{"compound": "single O atom inserted into amorphous Ta₅₀N₃₂O₁₈", "system": "one cell, deepest site, neighbors: Ta (2.05 Å), Ta (2.12 Å), Ta (2.14 Å), Ta (2.21 Å), ZPE excluded", "method": "RPBE on rescaled r2SCAN geometries", "remark": "not checked against measurements; a most stable site has a host atom moved to another place, and a lower one may have been missed; a learned potential made the glass", "incorporation energy per atom at the most stable site (triplet O₂ gas reference) [eV]": -3.39}
{"compound": "single O atom inserted into amorphous Ni₆₀Nb₄₀", "system": "in one cell, at the most stable site, with nearby atoms Ni 2.03, Nb 2.07, Nb 2.14, Nb 2.15, Nb 2.15 Å away, without zero-point energy", "method": "RPBE on rescaled r2SCAN geometries", "remark": "not checked against measurements; a learned potential made the glass", "incorporation energy per atom at the most stable site (triplet O₂ gas reference) [eV]": -2.70}
{"compound": "single O atom inserted into amorphous Ta₃₉Al₁₄N₄₇", "system": "in one cell, at the most stable site, with nearby atoms Al 1.78, Al 1.81, Ta 2.18, Ta 2.29 Å away, without zero-point energy", "method": "DFT-r2SCAN", "remark": "not checked against measurements; a most stable site has a host atom moved to another place, and a lower one may have been missed; a learned potential made the glass", "incorporation energy per atom at the most stable site (triplet O₂ gas reference) [eV]": -4.60}
{"compound": "single O atom inserted into amorphous Cu₅₀Zr₅₀", "system": "one cell, lowest-energy site, Zr neighbor distances 2.26, 2.26, 2.30, 2.34, 2.37, 2.40 Å, no zero-point correction", "method": "RPBE on rescaled r2SCAN geometries", "remark": "not checked against measurements; a site's energy may be too low, if the glass itself settled; a most stable site has a host atom moved to another place, and a lower one may have been missed; a learned potential made the glass", "incorporation energy per atom at the most stable site (triplet O₂ gas reference) [eV]": -4.94}